DFT results

Task: estimate the MACE-MPA-0 (machine-learned potential) result for BaSrRu₂O₆ (Imm2, No. 44).
Answer: volume 13.0 Å³ per atom

Q: What does hybrid DFT (HSE06) give for the (110) facet of Pt₃Cu₂ (P4/m, No. 83) (4.3 Å film)?
A: The density of states within about 0.2 eV of the Fermi level is 0.510 states/eV per atom.

Q: What does OFR2 give for Zr₄CN (F222, No. 22)?
A: The density of states within about 0.4 eV of the Fermi level is 0.566 states/eV per atom.

Task: estimate the PBEsol+DMFT result for Ir₆CoNi (C2/m, No. 12).
Answer: largest lasting moment of a d shell in the paramagnet 0.498 μB and largest instantaneous moment of a d shell 1.558 μB

Task: estimate the HISS result for the Li_Cu defect (7-fold site) in SrCu₃Ge₂ (P6₃/mmc, No. 194) (1 in 18).
Answer: density of states within about 0.4 eV of the Fermi level 0.320 states/eV per atom

Q: What does DFT-PBEsol give for the Br_Te defect in Ag₂CdSiS₃Te (Cm, No. 8) (1 in 4) (remark: doubtful)?
A: The net spin moment of the cell is 0.164 μB and the largest spin moment on one atom is 0.026 μB.

Task: estimate the MACE-MPA-0 (machine-learned potential) result for Ta₃NbCo₈Al₄ (Pm3̄m, No. 221).
Answer: energy of formation -0.45 eV per atom

Task: estimate the HISS+SOC result for TaGaOCl₄ (C2, No. 5).
Answer: mean electron mass 1.09 electron masses

Task: estimate the DFT (r2SCAN) result for the Si_Pd[0] defect (11-fold site) in YPd₅Si (P4/mmm, No. 123) (28-atom cell).
Answer: density of states within about 0.4 eV of the Fermi level 0.287 states/eV per atom

Task: estimate the DFT (LDA) result for Ag4Cu (R-3m) (remark: doubtful: it includes the strain energy of another functional's geometry).
Answer: energy of formation 0.10 eV per atom

Task: estimate the PBEsol+DMFT result for the (110) facet of V₄Ru₃Co (P4/mmm, No. 123) (4.2 Å film).
Answer: largest lasting moment of a d shell in the paramagnet 0.443 μB, largest instantaneous moment of a d shell 1.970 μB and mass enhancement of the quasiparticles 1.415

Q: What does MACE-MPA-0 (machine-learned potential) give for MgHgZn₂Te₄ (Fmm2, No. 42)?
A: The volume is 32.7 Å³ per atom.

Q: What does evGW0@r²SCAN give for Ca substituting for Mg (5-fold site) in Mg3BN3 (P4/mmm) (1 in 24)?
A: The calculated widest gap near the Fermi level is 1.161 eV and the calculated gap between filled and empty levels is 1.161 eV.

Task: estimate the HISS result for the (100) facet of MgPt₂Si₂ (C2/m, No. 12) (9.9 Å film).
Answer: calculated band gap 0.00 eV

Q: What does DFT (r2SCAN) give for the Li_Zn defect in a sheet of zinc molybdate (1 in 6)?
A: The substitution energy is 0.93 eV.

Task: estimate the PET-OMat-S+D3(BJ) (machine-learned potential) result for MgCdHg₂Te₄ (R3m, No. 160) (remark: without LO-TO splitting).
Answer: top optical phonon 261 cm⁻¹

Q: What does DFT (LDA) give for Zr4SeS7 (R3m)?
A: The calculated band gap is 0.25 eV.

Q: What does WC give for a (001) film of Zr₃As₂ (about 10 Å thick, with Ta for the outermost Zr)?
A: The density of states within about 0.2 eV of the Fermi level is 0.792 states/eV per atom.

Task: estimate the hybrid DFT (HSE06) result for TaAg₂ (P6/mmm, No. 191).
Answer: volume 17.2 Å³ per atom

Q: What does HSE06+D3(BJ) give for the (112̄0) facet of IGZO (R3m, No. 160) (8.3 Å film)?
A: The calculated smallest direct gap is 3.140 eV.
When bulk InGaZnO4 (R-3m) is measured, the band gap is 3.5 eV (single crystal).

Q: What does optPBE-vdW give for G-phase MnAl₁₂?
A: The density of states within about 0.4 eV of the Fermi level is 0.310 states/eV per atom.

Task: estimate the DFT-PBEsol result for the Zn_Cu defect in ErAuCu₄ (F4̄3m, No. 216) (25% Zn).
Answer: spin polarisation near the Fermi level -62.54 %, net spin moment of the cell 2.647 μB and largest spin moment on one atom 2.614 μB

Q: What does hybrid DFT (HSE06) give for the (100) facet of Ni₅Ga₂Si (I4/mmm, No. 139) (7.3 Å film)?
A: The density of states within about 0.2 eV of the Fermi level is 0.350 states/eV per atom.

Task: estimate the DFT (LDA) result for the (0001) facet of Co₃Ni (P6₃/mmc, No. 194) (7.9 Å film).
Answer: work function 5.25 eV